First-principles data

r²SCAN+rVV10 gives Cs₃MnS₃ (Cmce) a ΔE_f of -1.28 eV atom⁻¹. DFT-r2SCAN predicts that SrCu3Ag2 (P6/mmm) has a width of the photon-energy range with hyperbolic dispersion of 0.00 eV and a mean imaginary part of the interband dielectric function from 800 to 2500 nm of 29. DFT-HSE06 predicts that Rb₂HgGeO₄ (I4̄) has a calculated minimum direct energy gap of 3.01 eV, a calculated E_g^SOC of 2.96 eV and a calculated min. direct gap (incl. SOC) of 2.98 eV. DFT-r2SCAN gives Ba₃Zn₃Al (C2/m) a nearest-neighbour Zn–Al distance of 2.66 Å, a Zn–Zn nearest-neighbor distance of 2.66 Å and a nearest-neighbour Ba–Zn distance of 3.36 Å. DFT-r2SCAN gives Y₂Ir₂Si₂C (C2/m) an ε″ (interband, 3 eV) of 13 and an ε″ (interband, 5 eV) of 9.2. r²SCAN+rVV10 gives Y₅CTe₄ (I4) an ε″ (interband, 0.5 eV) of 13, an ε″ (interband, 0.75 eV) of 7.7, an ε″ (interband, 1 eV) of 6.2, an ε″ (interband, 1.25 eV) of 4.7, an ε″ (interband, 1.5 eV) of 3.5 and an ε″ (interband, 2 eV) of 2.7. DFT-r2SCAN predicts that Hf₂Ni₂Al (Cmmm) has a mean Hf Bader volume of 14.9 Å3, a mean Ni Bader volume of 17.6 Å3 and a mean Al Bader volume of 15.4 Å3. DFT-r2SCAN predicts that AgScSnS3 (Pnma) has an electron m* (∥ c) of 0.87 m_0, a b-axis electron effective mass of 1.0 m_0 and an a-axis electron effective mass of 1.4 m_0. DFT-HSE06 gives Sr3Ga2NbO9 (P-3m1) a calculated band gap of 0.00 eV. DFT-r2SCAN gives Cu5Au6In (P2/m) a Cu-3d N(E_F) per eV per Cu atom of 0.10, an Au-5d N(E_F) per eV per Au atom of 0.085, an In-5s N(E_F) per eV per In atom of 0.12 and an In-5p N(E_F) per eV per In atom of 0.46. DFT-r2SCAN predicts that Y₂MgZn₃Ga₄ (P4̄m2) has a ΔE_f of -0.48 eV atom⁻¹. DFT-r2SCAN predicts that La₅Ir₂AgIn₂ (P4/mbm) has an average volume per atom of 28.8 A^3/atom. r²SCAN+rVV10 gives AgHgS (C2/m) a number of 4d electrons per silver atom in filled states of 9.8, a barycentre of the filled part of the Ag 4d band referenced to the valence band edge E_v of -3.79 eV, a number of 5d electrons per mercury atom in filled states of 9.9, a barycentre of the filled part of the Hg 5d band referenced to the valence band edge E_v of -6.55 eV, a number of 3p electrons per sulfur atom in filled states of 5.0 and a barycentre of the filled part of the S 3p band referenced to the valence band edge E_v of -2.82 eV. DFT-r2SCAN gives W₃NiIr₄ (I4/mmm) a plasma energy of 4.14 eV, an rms electron group velocity at E_F of 4.25 ×10⁵ m/s, a ρλ of 13.5 ×10⁻¹⁶ Ω m², a minimum unscreened plasma frequency of 2.76 eV, a largest principal value of ω_p of 4.69 eV and a product of resistivity and electron mean free path along the most favourable axis of 10.9 ×10⁻¹⁶ Ω m². DFT-r2SCAN predicts that MnCo₄Zn (C2/m) has a calculated band gap of 0.00 eV. r²SCAN+U shifted to the HSE06 gap gives CdMoO₂(PO₄) (P2₁/c) a static refractive index n(0) of 1.96, an ε_inf of 3.83, an index of refraction at 589 nm of 2.01, a zero-frequency electronic birefringence Δn(0) of 0.072, a 589 nm birefringence of 0.081 and an Abbe value of 22.